DFT results

MACE-MPA-0 (machine-learned potential) gives Ta2MoCo9 [R3m] (+1.6% biaxial strain in the (0001) plane, other dimensions held) an energy relative to the unstrained cell of 10.34 meV/atom and a mean in-plane stress, positive in tension of 8.328 GPa.

SevenNet-0 (machine-learned potential) predicts that delta2-molybdenum mononitride (+4.5% biaxial strain in the (0001) plane) has an energy relative to the unstrained cell of 64.65 meV/atom and a mean in-plane stress, positive in tension of 19.90 GPa.

PET-OMAD-S (machine-learned potential) predicts that lead metagermanate [Cm, monoclinic] (+2% uniaxial strain along [100]) has an energy relative to the unstrained cell of 0.489 meV/atom and a uniaxial stress, positive in tension of 0.533 GPa.

DFT (PBE) predicts that stishovite (silica) [P42/mnm, tetragonal] (+6.75% shear strain between [001] and [110]) has an energy relative to the unstrained cell of 26.33 meV/atom and a shear stress of 15.52 GPa.

DFT-LDA predicts that Si6GeSn5 [Cm, monoclinic] (+2.25% shear strain between [010] and [001]) has an energy relative to the unstrained cell of 1.047 meV/atom and a shear stress of 0.561 GPa.

BLYP+D3(BJ) predicts that 2H-tin disulfide (+1.6% biaxial strain in the (0001) plane) (remark: doubtful: it relaxed to a cell whose proportions differ from the given one's by over 8%) has an energy relative to the unstrained cell of 4.357 meV/atom and a mean in-plane stress, positive in tension of 1.868 GPa.

CHGNet 0.3.0 (machine-learned potential) gives ZrTi3O8 [Cm, monoclinic] (+2% biaxial strain in the (010) plane) an energy relative to the unstrained cell of 5.843 meV/atom and a mean in-plane stress, positive in tension of 3.658 GPa.

GFN1-xTB (tight binding) predicts that Pb5Se2Te3 [C2/m, monoclinic] (+1% biaxial strain in the (001) plane, other dimensions held) has an energy relative to the unstrained cell of 4.301 meV/atom and a mean in-plane stress, positive in tension of 2.352 GPa.

Stillinger-Weber (force field) gives Zn2SeTe [P-4m2, tetragonal] (+1% biaxial strain in the (100) plane) an energy relative to the unstrained cell of 1.994 meV/atom and a mean in-plane stress, positive in tension of 1.219 GPa.

r2SCAN meta-GGA gives tetragonal barium titanate (-1% biaxial strain in the (100) plane) an energy relative to the unstrained cell of 1.909 meV/atom and a mean in-plane stress, positive in tension of -2.474 GPa.

PET-OMat-S+D3(BJ) (machine-learned potential) predicts that HgCdC2O6 [R-3, rhombohedral] (+3% biaxial strain in the (0001) plane) has an energy relative to the unstrained cell of 9.454 meV/atom and a mean in-plane stress, positive in tension of 4.176 GPa.

DFT-LDA gives SnSSe [C2/m, monoclinic] (+2% uniaxial strain along [010]) an energy relative to the unstrained cell of 2.773 meV/atom and a uniaxial stress, positive in tension of 1.894 GPa.